Computed values

Within r2SCAN on HSE06 geometries, copper at an interstitial site in alpha-quartz SiO2 [#154] (charge +2, spin 1/2, about C1 symmetry, nucleus: O with 2 Si at 1.65 to 1.67 Å and 1 Cu at 2.26 Å, 2.26 Å from the atom with the most spin) (remark: the sign means little, as η is near 1) is found to have a quadrupole coupling eQVzz/h of ¹⁷O of -4.31 MHz.

An In atom (with a share of the trapped electrons; neighbours O at 2.21, 2.24, 2.27, 2.37, 2.39 and 2.41 Å; nearest metal In at 2.86 Å; 3.55 Å from the defect) at an O vacancy holding one H (charge -1; as H on metal; the missing O was bonded to 2 In and 1 Zn; nearest metals In at 2.0 Å, Zn at 2.3 Å, In at 2.5 Å, Ga at 2.8 Å and Ga at 3.4 Å) in a-InGaZnO (In:Ga:Zn = 3:2:1) was studied in HSE06 on r2SCAN geometries (remark: such values missed their lab check, which had only other elements; a learned potential made the glass; it may ionize in a larger cell; metals trap two of the electrons, and in HSE06 such forms are almost never as stable as charge +1; the sign means little, as η is near 1), where its quadrupole coupling C_Q of ¹¹⁵In equals 155 MHz and its field-gradient asymmetry η equals 0.93.

Within RPBE on r2SCAN+rVV10 geometries, one Ca adatom on Stone-Wales-defective free-standing graphene (remark: not checked against measurements) is found to have a barrier to pass through the sheet from where it lands of 7.70 eV.

O-vacancy defect near the interface of an amorphous HfO2 film on amorphous InGa3Zn2O8 (2.5 Å into the amorphous InGa3Zn2O8 from interface 1, total charge 0, reaction: the O vacancy + H2 → 2 H on its cations) was studied in RPBE + transition-state theory with a kT/h prefactor (remark: one path at one site in one model; not checked against measurements), where its log10 of the zero-point-corrected forward rate per second (at 125 °C) equals -5.9, its log10 of the zero-point-corrected forward rate per second (at 400 °C) equals 2.0, its log10 of the zero-point-corrected reverse rate per second (at 125 °C) equals -1.7 and its log10 of the zero-point-corrected reverse rate per second (at 400 °C) equals 4.5.

BaAl2Ge2 [Pnma] (r2SCAN structure, axes b < a < c) was studied in DFT (PBEsol), where its mean Fermi velocity equals 4.35 ×10⁵ m/s.

gaseous Cu(nacnac)(C2H4) (nacnac: N,N'-dimethyl-2,4-pentanediiminato) was studied in PBE0-D3(BJ), where its Cu-N distance (centre to ligand) equals 1.914 Å, its Cu-C distance (centre to ligand) equals 1.969 Å, its intrinsic atomic orbital charge on the central Cu equals 0.93 e and its Bader charge on the central Cu equals 0.71 e.

Within HSE06 hybrid DFT, padmaite (BiPdSe) (r²SCAN geometry) is found to have a product ρλ of resistivity and mean free path (constant mean free path) of 29.6 ×10⁻¹⁶ Ω m².

Within HISS, a Si dangling bond (backed by one Ge, one O and one Si) with added OH near the interface of HfO2/SiO2 on Si0.5Ge0.5(001) strained to Si (interface 1 (upper (001) face of Si0.5Ge0.5 under SiO2), 0.6 Å into Si0.5Ge0.5) (remark: one site in one model; the site was built around H, so may be tight; a lower structure may be missing; not checked against measurements) is found to have a binding energy (positive if bound) relative to a free OH radical (charge 0 before and after) of 4.96 eV, a binding energy (positive if bound) relative to a free OH radical (Fermi level at the VBM of Si0.5Ge0.5) of 4.91 eV, a binding energy (positive if bound) relative to a free OH radical (Fermi level at mid-gap of Si0.5Ge0.5) of 4.96 eV and a binding energy (positive if bound) relative to a free OH radical (Fermi level at the CBM of Si0.5Ge0.5) of 4.96 eV.

Within PBE0-D3(BJ)//ωB97X-D3(BJ), the gas-phase dissociation HfCl3(NEt2) → HfCl2(NEt2) + Cl (remark: not checked against measurements) is found to have a bond dissociation energy at 0 K of 5.27 eV.

Within BEEF-vdW on rescaled rev-vdW-DF2 geometries, atomic F on the Si-terminated TaSi2(10-12) surface (1.0 F atoms/nm², most stable site) (remark: the same calculation in rev-vdW-DF2 missed its lab check on pure metals) is found to have an adsorption energy (F taken from gaseous HF minus ½ H2, negative if exothermic) of -1.20 eV.

Within LAK + Boltzmann transport with a constant mean free path, LaGeI [#164] (r²SCAN geometry) (remark: the same calculation in r2SCAN missed its lab check; without dispersion, so weakly bound layers or chains may lie too far apart; so anisotropic that a polycrystal's value can lie far from the mean; numerically unsure, as it hardly conducts in one direction) is found to have an apparent carrier density from the size of the mean Hall coefficient at 295 K of 0.259 ×10²² cm⁻³.

the polar Pca2₁ phase of HfO2 with 3.12 cat.% Ca and compensating vacancies on 1.56% of O sites (on a (001) polar-phase template at +1% epitaxial strain, in its own energetically favored orientation, one Hf31CaO63 quasirandom configuration) was studied in r2SCAN+rVV10, where its volume per cation site equals 33.52 Å³ and its mean in-plane stress (positive if tensile) equals 2.3 GPa.

Within ωB97M-V/SMD//B3LYP-D4 with 12 explicit outer waters, the reaction [Cd(H2O)7]²⁺ + CH2N5⁻ ⇌ [Cd(CH2N5)(H2O)5]⁺ + 2 H2O in aqueous solution (ligand, in any protonation state: 5-aminotetrazolate) (remark: this method missed its lab check; the method's mean absolute error on like measurements is 1.8 log units) is found to have a log10 of the binding constant at 25 °C of 5.3 and a standard Gibbs energy of reaction at 25 °C of -30.5 kJ/mol.

interstitial N at the Σ5 (210)[001] symmetric tilt grain boundary in RuAl with the CsCl structure (one solute per 1.19 nm² of boundary area) was studied in RPBE (remark: not checked against measurements), where its Rice-Wang change in the work of separation per solute atom (negative if embrittling) (solute at its most stable site on either fracture surface) equals -1.29 eV.

Within optB88-vdW//rev-vdW-DF2, cleavage of hydrogen from surface-bound CHNH, with CNH and H both staying adsorbed, on tetragonal MoSi2(112) terminated by silicon (remark: not checked against measurements) is found to have a reaction energy (each species adsorbed separately) of -0.11 eV.

gaseous SiF3(SMe) (name: trifluoro(methanethiolato)silane) was studied in ωB97M-V//ωB97X-D3(BJ), where its S 3p share of the extra electron's orbital in the fragmented anion equals 88 %, its Si 3p share of the extra electron's orbital in the fragmented anion equals 6 % and its root-mean-square radius of the extra electron's orbital in the fragmented anion equals 1.4 Å.

the gas-phase reaction [WI5]2 → 2 WI5 was studied in ωB97M(2)//PBE0-D3(BJ) (remark: not checked against measurements; a ground state's spin is unsure), where its dissociation enthalpy at 298 K equals 73.9 kJ/mol.

the gas-phase reaction As(OEt)3 + H2O → As(OH)(OEt)2 + EtOH was studied in r2SCAN-D4//ωB97M-V (remark: not checked against measurements; the barrier from the reactants' complex may be much higher), where its activation enthalpy at 298 K (one step, from separated reactants) equals 83.0 kJ/mol.

Within r2SCAN meta-GGA, an O vacancy with added H and F near the interface of amorphous Al2O3 on bixbyite In2O3(001) (0.1 Å into the a-Al2O3 from interface 1) (remark: one site in one model; shallow levels aren't counted) is found to have a stable charge across the gap of bixbyite In2O3 of 2 e.

A Cl atom (in Cl2HSi; bonded to Si, and to Zr of the surface) of reacted SiHCl3 (split into Cl2HSi (on O and Zr) and Cl (on Zr)) on hydroxylated monoclinic ZrO2(-111) surface (4.5 bridging OH/nm²) (adsorbed at an areal density of 0.75/nm²) was studied in r2SCAN ΔSCF on r2SCAN+rVV10 geometries (remark: not checked against measurements; other products may be lower), where its core-level Cl 2p3/2 binding-energy shift (relative to Cl bonded to Si in gaseous SiHCl3) equals -2.79 eV, its initial-state part of the Cl 2p3/2 shift (relative to Cl bonded to Si in gaseous SiHCl3) equals -1.18 eV and its final-state (screening) part of the Cl 2p3/2 shift (relative to Cl bonded to Si in gaseous SiHCl3) equals -1.61 eV.

An In atom (bonded to 6 O; 3.79 Å from the defect) at an O vacancy holding one H (charge -1; as H on metal; the missing O was bonded to 1 In and 3 Zn; nearest metals Zn at 1.6 Å, Zn at 1.8 Å, In at 2.0 Å, Zn at 2.1 Å and Zn at 3.5 Å) in a-InGaZnO (In:Ga:Zn = 1:1:4) was studied in HSE06 on r2SCAN geometries (remark: such values missed their lab check, which had only other elements; a learned potential made the glass; it may ionize in a larger cell; metals trap two of the electrons, and in HSE06 such forms are almost never as stable as charge +1; the sign means little, as η is near 1), where its quadrupole coupling C_Q of ¹¹⁵In equals 126 MHz.

antipolar orthorhombic (Pbca) HfO2 with Al on 12.5% of the cation sites, Ti on 6.25% of the cation sites and compensating vacancies on 3.12% of the O sites (stress-free, one quasi-random Hf26Al4Ti2O62 cell) was studied in r2SCAN+rVV10, where its volume per cation site equals 31.83 Å³.

Within PBEsol on r2SCAN geometries, an extra Al atom in amorphous GeO2 (Fermi level at mid-gap) (remark: not checked against measurements; a learned potential made the glass) is found to have a most stable charge state of 1 e.

ZrO2:Zn (6.25 cat%) in the monoclinic P21/c phase with compensating V_O on 3.12% of sites (stress-free, Zr30Zn2O62 SQS supercell, one configuration) was studied in r2SCAN+rVV10, where its mean Bader charge of Zn equals 1.38 e, its mean Bader charge of Zr equals 2.68 e and its mean Bader charge of O equals -1.34 e.

Within r2SCAN+rVV10//rev-vdW-DF2, the reaction CH3C* → CH2C* + H* on Al-terminated Al3Ti(110) (remark: not checked against measurements) is found to have a reaction energy (each species adsorbed separately) of 0.25 eV.

An oxygen vacancy defect in sinoite (Si2N2O) (M_tot = 1 μ_B at q = +1, M_tot = 0 μ_B at q = 0) was studied in r2SCAN meta-GGA (remark: one charge is never the lowest (negative U); from an extrapolated curve; such barriers missed their lab check, and real ones can be far lower), where its classical capture barrier from the configuration-coordinate curves (hole capture at charge 0) equals 0.14 eV and its Marcus capture barrier (hole capture at charge 0) equals 0.17 eV.

Within harmonic transition-state theory on r2SCAN+rVV10//rev-vdW-DF2, the reaction NCCN* → 2 CN* on Ir(211) (remark: the same calculation in rev-vdW-DF2 missed its lab check on barriers) is found to have a log10 of the forward rate constant in s⁻¹ (200 °C) of 8.7, a log10 of the forward rate constant in s⁻¹ (300 °C) of 9.6, a log10 of the forward rate constant in s⁻¹ (400 °C) of 10.2 and a log10 of the backward rate constant in s⁻¹ (300 °C, per site at unit coverages) of -4.6.

A nitrogen vacancy defect in AlN (M_tot = 0 μ_B at q = +1, M_tot = 1 μ_B at q = 0) was studied in HSE06 hybrid DFT, where its mass-weighted displacement ΔQ between the charge states (+1/0) equals 1.76 amu^½ Å and its largest displacement of an atom between the charge states (+1/0) equals 0.14 Å.

Within rev-vdW-DF2//r2SCAN+rVV10, the reaction N-H* + RuO4 → N-RuO3(OH)* on amorphous Si3N4 surface with 4.3 NH2 nm⁻² and 4.3 NH nm⁻² (1.16 nm² surface unit cell) (remark: not checked against measurements; its edge-sharing tetrahedra may be unusually reactive; its electronic state is in doubt; one patch of a glass that a learned potential made; the slab has a lower form) is found to have a reaction energy (from the separated reactants to the adsorbed products) of -0.06 eV.

oxygen-deficient ferroelectric o-phase HfO2 (Pca2_1), uncompensated, O-site vacancy fraction 1.56% (epitaxially matched to polar-phase (001) at -2% in-plane biaxial strain, oriented to minimize its own energy, Hf32O63 cell) was studied in r2SCAN+rVV10, where its mean Bader charge of Hf equals 2.69 e and its mean Bader charge of O equals -1.37 e.

the gas-phase dissociative ionization e⁻ + ZrCl2(OH)2 → ZrCl2(OH) + OH⁺ + 2 e⁻ was studied in CCSD(T)//ωB97X-D3(BJ) (remark: not checked against measurements), where its thermochemical threshold energy at 0 K equals 18.36 eV.

Within r2SCAN meta-GGA, a silicon–hydrogen defect pair (Si(Al)–H(i)) in sapphire (Al2O3) (charge 0, atom: O with 3 Al at 1.74 to 1.82 Å and 1 O at 2.27 Å, 1.8 Å from the defect) is found to have a Bader charge of O (ground state) of -1.64 e and a change in the Bader charge of O (from the perfect crystal) of 0.03 e.